Task: estimate the GGA-PBEsol result for In₂AsP (Cm, no. 8).
Answer: E_form -0.19 eV atom⁻¹

Q: What does r²SCAN give for Zr₃Ti₆CN₂ (C2/m, no. 12)?
A: The E_form is -0.92 eV atom⁻¹.

Task: estimate the HSE result for Ti2Al (P63/mmc).
Answer: E_form -0.35 eV atom⁻¹

Q: What does GAM give for CaInLiS3 (C2/m) (remark: doubtful: it includes the strain energy of another functional's geometry)?
A: The E_form is -0.98 eV atom⁻¹.

Task: estimate the r2SCAN+D3(BJ) result for Na₂HfI₆ (R3̄, no. 148).
Answer: E_form -1.49 eV atom⁻¹

Q: What does PBEsol+D3 give for Ba₂Ag₂Bi₂Se₅S (Pm, no. 6) (remark: doubtful: it includes the strain energy of another functional's geometry)?
A: The E_form is -0.88 eV atom⁻¹.

Q: What does GGA-PBEsol give for CoNiAg (I4mm, no. 107)?
A: The E_form is 0.24 eV atom⁻¹.

Task: estimate the mBEEF result for Ta2HfB6 (P6/mmm).
Answer: E_form -0.74 eV atom⁻¹